{"compound": "an O vacancy near the interface of amorphous Al2O3 on amorphous InGaZn4O7", "system": "3.0 Å into the amorphous Al2O3 from interface 1, at a site bonded to 3 Al, Fermi level at the VBM of amorphous InGaZn4O7, against O2 molecules", "method": "DFT-r2SCAN", "remark": "one site in one model; includes a wider rearrangement of the stack; not converged with the cell's size; not checked against measurements", "ΔE_f, charge state +1 [eV]": 5.21}
{"compound": "oxygen interstitial (O_i) in amorphous Ga-Zn oxide with Ga:Zn = 1:2", "system": "site geometry at q = 0: peroxide, O(1)–Ga 1.89 Å, O(1)–Zn 2.03 Å, O(2)–Zn 2.05, 2.23, 2.24 Å, E_F = E_C, ½O2 reference", "method": "DFT-r2SCAN", "remark": "a learned potential made the glass; not checked against measurements, and a related check on crystals missed; a single hole may be bound too weakly; one site in one model", "ΔE_f (charge -1) [eV]": -0.72}
{"compound": "Ru(CH2CHCHCH) adsorbed on Ru(0001)", "method": "RPBE//rev-vdW-DF2", "remark": "the same calculation in rev-vdW-DF2 missed its lab check", "formation energy E_f with respect to solid ruthenium and gaseous CH4 and H2 [eV]": 5.53}
{"compound": "F on O's site in amorphous InGaZnO4 of low density (5.53 g/cm³)", "system": "at an O site originally bonded to Zn at 1.84 Å, Zn at 1.87 Å, In at 2.11 Å, Fermi level at the conduction band minimum, against ½F2 and ½O2", "method": "HISS", "remark": "a learned potential made the glass; not checked against measurements; one site in one model; may include the glass's own relaxation; includes a lasting rearrangement of the glass", "ΔE_f (charge +1) [eV]": -1.00}